Simulation summary

bismuth-doped 4H-SiC (P6_3mc) with [Bi_Si] = 3.8×10²⁰ cm⁻³ (0.781% of that sublattice), periodically repeated neutral dopants, k site coordinated by 4 C, r2SCAN lattice constants of the pristine host, site symmetry 3m, no SOC by LAK on r2SCAN geometries (remark: not checked against measurements; another form is close in energy, and other methods may prefer it) => net magnetisation per impurity atom 0.93 μB, local magnetic moment of Bi 0.15 μB, moment carried by the atoms neighbouring bismuth 0.33 μB
amorphous InZnO_x (In/Zn = 1/3), In atom (with a share of the trapped electrons; neighbours O at 2.11, 2.21, 2.30 and 2.38 Å; nearest metal Zn at 2.86 Å; 1.42 Å from the defect) at an O vacancy with one H 4.1 Å away (charge -1; as H on metal; the missing O was bonded to 1 In and 3 Zn; the metals nearest to the vacant site are In at 1.4 Å, Zn at 1.8 Å, Zn at 2.1 Å, Zn at 2.7 Å and Zn at 3.3 Å) by r²SCAN (remark: such values missed their lab check, which had only other elements; a learned potential made the glass; it may ionize in a larger cell; metals trap two of the electrons, and in HSE06 such forms are almost never as stable as charge +1) => ¹¹⁵In NQCC (C_Q) 161 MHz, electric field gradient asymmetry parameter 0.38
Si3Ge (P-4m2) with V on 2.08% of the Si sites (7.5×10²⁰ cm⁻³), ordered alloy, periodic array of neutral dopants, site beside 2 Si and 2 Ge, at the undoped r2SCAN lattice, site symmetry mm2, no spin-orbit coupling by HSE06 on r2SCAN geometries (remark: not checked against measurements; another form is close in energy, and other methods may prefer it) => theoretical average majority-spin in-gap impurity band energy relative to the VBM 1.08 eV, theoretical lower edge of the majority-spin in-gap impurity band relative to the VBM 0.91 eV, theoretical in-gap impurity band (IB) upper edge for majority spin (VBM = 0) 1.19 eV, majority-spin in-gap impurity band (IB) filling factor 0.0 %, dopant (V) contribution to the spin-majority defect band in the gap 77 %, contribution from the neighbours of V to the impurity band in the band gap (majority spin) 4 %
GaN, Cd_Ga–Fe_Ga center, charge 0, spin 2, about C1 symmetry, nucleus: Ga with 4 N at 1.93 to 1.97 Å, 3.19 Å from the atom with the most spin by HSE (remark: the isotropic part lacks core polarization) => A_iso(⁶⁹Ga) 13.2 MHz, axial hyperfine coupling constant b of ⁶⁹Ga (with A∥ = a + 2b) 1.34 MHz
amorphous GaZnO_x (Ga/Zn = 1/1), O atom (bonded to 2 Ga and 2 Zn; to 2 Ga and 1 Zn without the defect; 2.53 Å from the defect) at an O vacancy (charge 0; the missing O was bonded to 2 Ga and 1 Zn; nearest metals Ga at 1.2 Å, Ga at 1.6 Å, Zn at 2.1 Å, Zn at 2.8 Å and Ga at 3.2 Å) by HSE06 on r2SCAN geometries (remark: such values missed their lab check; a learned potential made the glass) => ¹⁷O quadrupole coupling constant (C_Q) 3.11 MHz
Al(CH3)2Cl + SiH(CH3)3 → AlH(CH3)2 + SiCl(CH3)3 (gas-phase ligand exchange) by PBE0-D3(BJ)//ωB97X-D3(BJ) (remark: not checked against measurements) => enthalpy of reaction at 298 K 57.5 kJ/mol
amorphous HfO2 surface with 6.7 fluorine atoms per square nanometer, band of the symmetric Hf-F stretch of F bonded to two Hf (one mode per cell), in-plane cell area of 1.2 nm² by r2SCAN+rVV10 (remark: one small patch, and a learned potential made the glass) => bond length averaged over the stretching bonds 2.110 Å, longitudinal Cartesian force constant between the bonded atoms 7.1 eV/Å²
hydroxyl-bearing (111) face of Y2O3 (bixbyite structure) with 3.1 OH per nm² in bridging sites, band of the Mo-Cl stretch of Cl bonded to Mo (mixed with the skeletal bend at Mo bonded to Cl and three O; one mode per cell) at the reacting site after the step O-H* + MoO2Cl2 → O-MoO2Cl* + HCl, in-plane cell area of 1.9 nm² by rev-vdW-DF2 (remark: the product may have lower forms) => bond length averaged over the stretching bonds 2.274 Å
HF adsorbed on CsCl-type RuSi(110), Ru/Si termination, F precoverage 14.4 nm⁻², in-plane cell area 0.97 nm² by rev-vdW-DF2 (remark: the surface itself rearranges; the layer rearranges into a lower form than its reference; an adsorbed state may be short-lived; the layer has a lower arrangement that the search missed; the search may have missed a lower arrangement of the layer; may include a further rebuilding of the surface; the layer is metastable) => net QTAIM charge on the adsorbate 0.03 e, Δφ on adsorption -0.15 eV, highest harmonic wavenumber of the adsorbate 3279 cm⁻¹
baddeleyite (ZrO2), Ru_Zr, charge +2, spin 1, about C1 symmetry, nucleus: O with 1 Ru at 2.01 Å and 3 Zr at 2.21 to 2.34 Å, 2.01 Å from the atom with the most spin by r2SCAN on HSE06 geometries (remark: the ground state is unsure) => ¹⁷O quadrupolar coupling constant CQ -6.42 MHz, spin density integrated over the atom's Voronoi cell 0.058 electrons
N2O(ads) → N2(ads) + O(ads) on Mo(110) at a C6H6 precoverage of 1.7 nm⁻², in-plane cell area 1.75 nm² by harmonic transition-state theory on RPBE//rev-vdW-DF2 (remark: an adsorbed state may be short-lived; it may split as it lands) => lg(k_fwd/s⁻¹) at 200 °C 12.9, lg(k_fwd/s⁻¹) at 300 °C 12.9, lg(k_fwd/s⁻¹) at 400 °C 13.0
Rh(111)/double-layer graphene coincidence interface containing Mg, one solute in every 0.81 nm², 13:16 surface cells coincident, 13.9° twist, graphene lattice strained by -1.6% and -1.6% by RPBE+D4 (remark: not checked against measurements; an idealized interface, with no sites tried inside the graphene; its dispersion energy is unsure; its electronic state is unsure) => min E_seg vs. substitutional solute in bulk Rh (E_seg < 0: segregation favored) -1.24 eV
amorphous InZnO_x (In/Zn = 1/1), O atom (bonded to 3 In and 1 Zn at 1.90 to 2.28 Å), quenched sample no. 5, free of defects by r2SCAN with semicore states (remark: such values missed their lab check; a learned potential made the glass) => ¹⁷O quadrupole coupling constant (C_Q) -2.10 MHz
amorphous Al2O3 on an amorphous InGaZnO4 substrate, O vacancy with added F (charge +1; 6.3 Å into the amorphous InGaZnO4 from the interface; nearest its centre are F at 0.0 Å, Ga at 2.0 Å and Zn at 2.2 Å) in a stack by PBEsol on HSE06 geometries (remark: atoms' shifts narrowly missed their lab check; one small model of the interface) => initial-state ΔBE(O 1s) due to the defect (avg. of 2 atoms, 2.8 Å from defect center) 0.35 eV, defect-induced initial-state O 1s core-level shift for one atom 2.9 Å from the defect center 0.26 eV, defect-induced initial-state O 1s core-level shift for one atom 3.0 Å from the defect center 0.31 eV, defect-induced O 1s XPS binding energy shift in the initial-state approximation for an atom located 3.1 Å from the center of the defect, ranked 3rd of the 3 types there in descending order of value 0.16 eV, defect-induced initial-state O 1s binding-energy shift for one atom 3.1 Å from the defect center (2nd highest value among 3 site types at that distance) 0.33 eV, defect-induced initial-state O 1s binding-energy shift for one atom 3.1 Å from the defect center (highest value among 3 site types at that distance) 0.46 eV
Ta (P42/mnm), H–vacancy complex, energetically favoured Ta site, H bonded to 4 Ta, with vacancy creation, H2 gas as H source by r²SCAN (remark: not checked against measurements) => heat of solution without zero-point correction 2.32 eV, dissolution energy including zero-point vibrational energy 2.36 eV
dicobalt hexacarbonyl tert-butylacetylene adsorbed on hydroxylated rutile SnO2(110), with 4.7 terminal OH and 4.7 bridging OH per nm², coverage 0.78 × 10¹⁴ cm⁻², molecular state by r2SCAN+rVV10 => shortest O-H···O hydrogen bond length, from surface H to acceptor O 2.28 Å
reaction [Y(C4H5O6)(H2O)6]²⁺ ⇌ [Y(C4H4O6)(H2O)5]⁺ + H2O + H⁺ in aqueous solution, ligand, in any protonation state: L-tartrate by ωB97M-V/SMD//B3LYP-D4 with 12 explicit outer waters (remark: this method missed its lab check; the method's mean absolute error on like measurements is 1.6 log units) => negative base-10 logarithm of the acid dissociation constant at 25 °C -0.5, standard molar Gibbs energy of reaction at 25 °C -2.9 kJ/mol
antipolar Pbca-ZrO2 with 3.12% of the host cations replaced by magnesium and 6.25% by tantalum, σ = 0, single SQS configuration, Zr29Ta2MgO64 by r2SCAN+rVV10 (remark: not checked against measurements) => shortest pseudocubic lattice parameter 5.017 Å, middle pseudocubic lattice parameter 5.072 Å, largest pseudocubic lattice parameter 5.245 Å
sinoite (Si2N2O), Sc_Si, total magnetic moment 1 μB for q = 0 and 0 μB for q = -1 by r²SCAN (remark: this method missed its lab check) => transition level ε(0/-) measured from the VBM 0.33 eV, transition level ε(0/-) measured down from the CBM 5.30 eV
gas-phase dissociative electron attachment e⁻ + SbH2(OtBu) → SbH2 + OtBu⁻ by r2SCAN-D4//ωB97X-D3(BJ) (remark: not checked against measurements) => 0 K thermochemical threshold energy 0.81 eV
Ru2Al3 (I4/mmm), free-standing 1.26 nm thick (101) film, 21 atomic layers, both faces Al-terminated and cut 0.58 Å above the next Al layer, 300 K, current along [1-1-1] by PBEsol + non-self-consistent spin-orbit coupling on rescaled r2SCAN geometries (remark: not checked against measurements) => Sharvin conductance per width GSh/W at a Fermi-level offset of -0.2 eV 4.74 G₀/nm, Sharvin conductance per width GSh/W at a Fermi-level offset of -0.1 eV 5.62 G₀/nm, Sharvin conductance per width GSh/W at a Fermi-level offset of +0.1 eV 4.46 G₀/nm, Sharvin conductance per width GSh/W at a Fermi-level offset of +0.2 eV 3.58 G₀/nm
AlH2(dmap) adsorbed on Ni(111), dmap: 1-dimethylamino-2-propoxide by r2SCAN+rVV10//rev-vdW-DF2 (remark: the same calculation in rev-vdW-DF2 missed its lab check on binding energies; some starts fell apart, so it may be short-lived) => G_ads (harmonic), 10 Pa, 200 °C -1.39 eV, G_ads (harmonic), 10 Pa, 300 °C -1.11 eV, G_ads (harmonic), 10 Pa, 400 °C -0.84 eV
RuAl (Pm-3m), Ga diffusion by exchange with a vacancy, substituting for Ru, as a complex with a vacant Ru site by PBEsol on r2SCAN geometries (remark: the same calculation in r2SCAN missed its lab check; an upper bound) => extrinsic diffusion activation energy (fixed vacancy concentration) 2.26 eV
ordered Hf0.5Zr0.5O2 (Pc), F_O–Ti_Hf center, polar orthorhombic phase, Hf and Zr in alternate (001) planes, charge 0, spin 1/2, on the O site with 2 Hf and 1 Zr at a mean 2.11 Å, about C1 symmetry, nucleus: Ti with 6 O at 2.02 to 2.43 Å and 1 F at 2.15 Å, part of the defect and with the most spin by DD-PBE0 on HSE06 geometries (remark: not checked against measurements) => ⁴⁷Ti QCC 48.6 MHz
HCHO(ads) → CH2(ads) + O(ads) on Ru(0001) at a C2H5 precoverage of 5.9 nm⁻², in-plane cell area 1.02 nm² by harmonic transition-state theory on r2SCAN+rVV10//rev-vdW-DF2 (remark: the same calculation in rev-vdW-DF2 missed its lab check on clean surfaces' barriers; the layer rearranges into a higher form than its reference, and a lower one may exist) => log₁₀(k_−1/s⁻¹), reverse step, per site with θ = 1 for each reacting adsorbate, T = 300 °C -6.4
Pt(111)/w-Al0.67Sc0.33N(0001)/Pt(111) capacitor in short circuit, 8 cation planes thick, ordered alloy with zigzag chains of the rarer cation, fcc Pt strained to fit the film, single domain, with In in place of all the outermost cations at its top interface, polarized away from the top interface, planes counted from the interface that the polarization points away from by r2SCAN+rVV10 (remark: not checked against measurements; an interface reacted) => layer-resolved density of states at EF for cation layer 7 0.011 per eV per cation, layer-resolved density of states at EF for cation layer 8 0.018 per eV per cation
SiO2(101) (α-cristobalite, 4.9 single silanols/nm²), band of the skeletal bend at O bonded to C and Hf (mixed with the skeletal bend at Hf bonded to two Cl and four O; one mode per cell) at the reacting site after the step O-HfCl3* + HCOOH → O-HfCl2(O2CH)* + HCl (earlier: HfCl4 binds at O-H and loses Cl as HCl), in-plane cell area of 1.6 nm² by r2SCAN+rVV10 (remark: such values missed their lab check in r2SCAN+rVV10; the product may have lower forms) => ν̃_harm 834 cm⁻¹, harmonic wavenumber with deuterium substituted for hydrogen 826 cm⁻¹
surface reaction SiH2I2* → SiH2I* + I* on silicon-terminated tetragonal MoSi2(112) precovered with 1.8 C6H6/nm², in-plane cell area 1.65 nm² by optB88-vdW//rev-vdW-DF2 (remark: the same calculation in rev-vdW-DF2 missed its lab check on clean surfaces' barriers; the clean surface's cell may differ in width) => transition-state energy relative to that on the clean surface, both referenced to the gas phase 0.00 eV
ZrSiO4 (I41/amd), N on O's site next to P on Si's site, charge -1, spin 1/2, about C1 symmetry, nucleus: Si with 4 O at 1.61 to 1.63 Å, 3.68 Å from the atom with the most spin by DD-PBE0 on HSE06 geometries (remark: this charge is never the stable one; the isotropic part lacks core polarization) => Fermi-contact hyperfine coupling a for silicon-29 -0.05 MHz, axial component b of the ²⁹Si hyperfine tensor (A∥ = a + 2b) -0.57 MHz
additional O atom in a-Ti60Ni40, over-cell mean, most stable site occupation 0.5 in equilibrium with triplet O2 treated as an ideal gas by r²SCAN (remark: not checked against measurements; a learned potential made the glass) => decimal logarithm of the gas-phase pressure in bar at 25 °C -188.9, decimal logarithm of the gas-phase pressure in bar at 100 °C -149.0, decimal logarithm of the gas-phase pressure in bar at 400 °C -78.5
2H-phase MoSe2 (P63/mmc) with 2.08% I-for-Se substitution (dopant concentration 6.7×10²⁰ cm⁻³), bulk layered structure, periodically repeated neutral impurities, r2SCAN+rVV10 lattice of the pure host, spin-orbit coupling not included by HSE06 on r2SCAN+rVV10 geometries (remark: not checked against measurements; its carriers are neither clearly free nor bound; the conduction band edge is ill-defined) => energy change from undoped to doped crystal for the lowest majority-spin sublevel of the conduction band minimum -0.367 eV, fraction of the majority-spin conduction-band-edge spectral weight in the lowest of its split levels 25 %, ΔE on doping (2nd-lowest sublevel of the split CB edge, majority spin) -0.011 eV, share of spectral weight in the second-lowest sublevel of the split CBM, majority spin 67 %
near-interface V_O–H complex for a-Al2O3 on SnO(001), in the SnO, 2.7 Å away from interface 1 by HISS (remark: one site in one model; one charge is only metastable; includes a wider rearrangement of the stack; its depth differs with its charge; the same calculation in HSE06 missed its lab check) => energy of the 0/-1 transition level relative to the valence-band edge of SnO 0.70 eV